Calculated properties

With PBEsol on r2SCAN+rVV10 geometries, we obtain for a slab model of the orthorhombic Pca21 HfO$_2$ (100) surface (free-standing, 6 cation layers) (polar axis c, 1×2 cell, bare, doped with 1 Si for Hf per 51 Å² cell, dopants in the middle layers) (remark: not checked against measurements; includes the doped film's leaving its phase) a solution energy (taking up α-cristobalite and giving off monoclinic HfO2) of 0.126 eV per Si.